Within LAK on r²SCAN geometries, an O atom (neighbours In at 2.10 Å (which has 4 O), In at 2.12 Å (5 O), In at 2.16 Å (5 O); 2.36 Å from the defect) at interstitial H (charge 0; as H on metal; nearest metals In at 2.3 Å, Ga at 3.1 Å, In at 3.1 Å, Zn at 3.2 Å and In at 3.2 Å) in low-density amorphous InGaZnO4 (5.24 g/cm³) (remark: a learned potential made the glass; this form is never the stable one in HSE06) is found to have an oxygen-17 isotropic hyperfine coupling (HFC) of -30.9 MHz, a ¹⁷O hyperfine principal value (smallest in magnitude) of -17.5 MHz, an intermediate-magnitude principal component of the oxygen-17 hyperfine interaction of -17.8 MHz and a principal ¹⁷O HFCC (largest in magnitude) of -57.2 MHz.